Simulation summary

[PET-OMAD-S (machine-learned potential)] Ga6P3As2Sb (space group P3m1): elastic constant C44 = 30.43 GPa, Poisson's ratio (Hill average) = 0.271, Vickers hardness (empirical estimate) = 5.383 GPa, longitudinal speed of sound in a polycrystal = 4.823 km/s, transverse speed of sound in a polycrystal = 2.705 km/s, elastic Debye temperature = 318.7 K
[PET-MAD-S 1.6 (machine-learned potential)] GaBP2 (space group P3m1): elastic constant C44 = 70.03 GPa, Poisson's ratio (Hill average) = 0.210, Vickers hardness (empirical estimate) = 12.21 GPa, longitudinal speed of sound in a polycrystal = 7.649 km/s, transverse speed of sound in a polycrystal = 4.636 km/s, elastic Debye temperature = 608.8 K
[SevenNet-l3i5 (machine-learned potential)] NbLiCl3 (space group P63/mmc): elastic constant C44 = 3.64 GPa
[MACE-MPA-0 (machine-learned potential)] SnZnCu2O4 (space group P-3m1): elastic constant C44 = 17.07 GPa, Poisson's ratio (Hill average) = 0.377, longitudinal speed of sound in a polycrystal = 5.214 km/s, transverse speed of sound in a polycrystal = 2.317 km/s, elastic Debye temperature = 325.3 K
[PET-OMAD-S (machine-learned potential)] Ga2AlNAs2 (space group I-4m2): elastic constant C44 = 54.09 GPa, Poisson's ratio (Hill average) = 0.294, Vickers hardness (empirical estimate) = 6.378 GPa, longitudinal speed of sound in a polycrystal = 5.399 km/s, transverse speed of sound in a polycrystal = 2.915 km/s, elastic Debye temperature = 367.0 K
[SevenNet-l3i5 (machine-learned potential)] SnPdNiAu (space group P3m1): elastic constant C44 = 11.43 GPa, Poisson's ratio (Hill average) = 0.446, longitudinal speed of sound in a polycrystal = 3.217 km/s, transverse speed of sound in a polycrystal = 1.004 km/s, elastic Debye temperature = 127.7 K
[MACE-MPA-0 (machine-learned potential)] AgInO (space group P4/mmm): elastic constant C44 = 1.29 GPa, Poisson's ratio (Hill average) = 0.461, longitudinal speed of sound in a polycrystal = 3.463 km/s, transverse speed of sound in a polycrystal = 0.935 km/s, elastic Debye temperature = 122.9 K
[rigid-ion Morse (force field)] Li8SnO6 (space group P63cm): elastic constant C44 = 25.76 GPa, Poisson's ratio (Hill average) = 0.403, longitudinal speed of sound in a polycrystal = 6.635 km/s, transverse speed of sound in a polycrystal = 2.673 km/s, elastic Debye temperature = 416.9 K